Task: estimate the DFT (PBEsol) result for Ru2GaB (P21/m).
Answer: near-Fermi-level density of states (DOS, window half-width ≈ 0.4 eV) 0.424 states/eV per atom

Q: What does r2SCAN meta-GGA give for the (001) surface of BaTiS4 (C2/c) (13.9 Å film)?
A: The EA is 3.9 eV.

Task: estimate the optPBE-vdW result for a (110)-oriented Hf2Nb2Zn surface (I4/mmm) (4.7 Å thick layer).
Answer: E_surf 1.9 J/m2

Q: What does HSE06 hybrid DFT give for a (100)-oriented ordered In0.8Al0.2P0.8As0.2 surface (I-4m2) (8.3 Å thick layer)?
A: The ionization potential is 5.6 eV.

Q: What does HSEsol give for a (100)-oriented Y3AsS2 surface (Immm) (7.9 Å thick layer) (remark: doubtful: it includes the strain energy of another functional's geometry)?
A: The E_surf is 1.3 J/m2.

Q: What does r2SCAN meta-GGA give for the (010) surface of monoclinic Cu2SiS3 (Cc) (5.5 Å film)?
A: The E_vac − EF is 5.5 eV.

Q: What does DFT (PBEsol) give for a thin film exposing the (10-10) face of ordered TaW4.5Mo0.5 (slab thickness ca. 8 Å, Miller indices {211} in the underlying cubic lattice, Co substitution at the outermost W positions)?
A: The near-Fermi-level density of states (DOS, window half-width ≈ 0.2 eV) is 1.096 states/eV per atom, the spin polarisation in the vicinity of the Fermi level is 4.42 % and the maximum local spin moment is 0.816 μ_B.

Task: estimate the DFT (PBEsol) result for a neutral indium interstitial in Co2In3 (P-3m1) (30-atom simulation cell, In-rich chemical potentials).
Answer: formation enthalpy 1.6 eV

Task: estimate the DFT (PBEsol) result for a substitutional indium impurity at the silicon site in chalcopyrite ZnSiAs2 (1 out of 8).
Answer: computed largest Eg near the Fermi energy 0.902 eV and computed energy gap between occupied and unoccupied states 0.000 eV
When undoped ZnSiAs2 (chalcopyrite, I-42d) is measured, the band gap is 1.7 eV (298 K).

Q: What does DFT (PBEsol) give for a (001) film of BaSr (about 10 Å thick, with La for the outermost Sr)?
A: The mean nearest-neighbour distance is 3.983 Å, the vertical distance between the top and bottom atoms is 7.331 Å and the substituent–host nearest-neighbor distance in the film is 3.897 Å.

Task: estimate the LAK result for a substitutional carbon impurity at the selenium site in Bi2O2Se (I4/mmm) (1 out of 5).
Answer: computed largest Eg near the Fermi energy 1.166 eV and computed energy gap between occupied and unoccupied states 1.166 eV

Q: What does DFT-LDA give for a (010)-oriented TiPtGe2 surface (Pmc21) (12.9 Å thick layer) (remark: doubtful: it includes the strain energy of another functional's geometry)?
A: The E_surf is 1.7 J/m2.